crystal; case; theory; remark; result
α-cristobalite SiO2(101) with 4.9 single silanols per nm²; band of the Mo-H stretch of MoH bonded to two N and O (one mode per cell) at the reacting site after the step O-Mo(NMe2)3* → O-MoH(NMe2)2* + MeN=CH2 (earlier: Mo(NMe2)4 binds at O-H and loses NMe2 as HNMe2), 1.6 nm² cell; GGA-PBEsol; "not checked against measurements; the product may have lower forms; rough, from few k-points"; IR intensity per cell summed over both in-plane directions 510 km/mol
surface-hydroxylated α-Al2O3(0001) with bridge-bonded OH at an areal density of 15.3 nm⁻²; "band of the bend of OH bonded to three Al (the higher in wavenumber of 2 such; one mode per cell) at the reacting site after the step O-SiMe3* + AlMe3 → O-AlMe2* + SiMe4 (earlier: SiMe3(NMe2) binds at O-H and loses NMe2 as HNMe2), computational cell 1.4 nm² in area"; GGA-PBEsol; "not checked against measurements; the product may have lower forms"; IR intensity per cell from the dynamic dipole normal to the surface 27 km/mol
a-InGaZnO4 with 6.9 surface OH sites per nm²; band of the O-H stretch of weakly hydrogen-bonded OH bonded to Ga and W (one mode per cell) at the reacting site before the step O-H* + O-WF5* → (O)2WF4* + HF (earlier: WF6 binds at O-H and loses F as HF), computational cell 1.2 nm² in area; r2SCAN+rVV10; "not checked against measurements; one small patch, and a learned potential made the glass"; IR intensity per cell from the dynamic dipole normal to the surface 84 km/mol
Ru(0001) (clean); "band of the symmetric C-H stretch of CH3 bonded to N (mixed with the symmetric C-H stretch of CH2 bonded to N and Ru; one mode per cell) at the reacting site after the step NMe2* → MeN=CH2* + H* (earlier: NMe2 is adsorbed alone), computational cell 1.0 nm² in area"; GGA-PBEsol; "not checked against measurements; the product may have lower forms"; IR intensity per cell from the dynamic dipole normal to the surface 0.2 km/mol
Si(100)-(2×1)-H phase with all dimers doubly occupied as H–Si–Si–H; "band of the bend of CH bonded to two C and Hf (mixed with the C-C stretch of CH bonded to two C and Hf; the highest in wavenumber of 6 such; one mode per cell) at the reacting site after the step Si-H* + Hf(MeCp)2Me(OMe) → Si-Hf(MeCp)2(OMe)* + CH4, computational cell 1.2 nm² in area"; rev-vdW-DF2; "not checked against measurements; the product may have lower forms"; IR intensity per cell from the dynamic dipole normal to the surface 0.0 km/mol
Ir(111) (clean); "band of the rock of CH2 bonded to C and Ir (mixed with the rock of CH3 bonded to C; one mode per cell) at the reacting site before the step Et* + H* → C2H6 (earlier: C2H6 dissociates at a bond to H), computational cell 1.0 nm² in area"; GGA-PBEsol; not checked against measurements; IR intensity per cell from the dynamic dipole normal to the surface 0.0 km/mol
β-Si3N4(0001) covered with NH2 (6.0 nm⁻²) and NH (6.0 nm⁻²); "band of the N-H stretch of weakly hydrogen-bonded NH2 bonded to Hf and Si (mixed with the antisymmetric N-H stretch of hydrogen-bonded NH2 bonded to Hf and Si; the higher in wavenumber of 2 such; one mode per cell) at the reacting site after the step N-H* + HfI4 → N-HfI3* + HI, computational cell 1.5 nm² in area"; r2SCAN+rVV10; "not checked against measurements; the product may have lower forms"; IR intensity per cell from the dynamic dipole normal to the surface 34 km/mol
W(110) (clean); band of the antisymmetric C-H stretch of CH2 bonded to C and Ru (2 modes per cell) at the reacting site after the step Ru(dmbd)(CO)3 → Ru(dmbd)(CO)2* + CO* (dmbd = 2,3-dimethylbutadiene), computational cell 1.1 nm² in area; rev-vdW-DF2; "not checked against measurements; the product may have lower forms"; IR intensity per cell from the dynamic dipole normal to the surface 0.4 km/mol
hydroxylated m-HfO2(001) with 7.6 bridging OH/nm²; band of the antisymmetric Hf-O stretch of OH bonded to two Hf (one mode per cell) at the reacting site after the step O-H* + O-MoO2Cl* → (O)2MoO2* + HCl (earlier: MoO2Cl2 binds at O-H and loses Cl as HCl), computational cell 1.1 nm² in area; GGA-PBEsol; "not checked against measurements; the product may have lower forms; less sure, as it couples to atoms that were held"; IR intensity per cell from the dynamic dipole normal to the surface 0.7 km/mol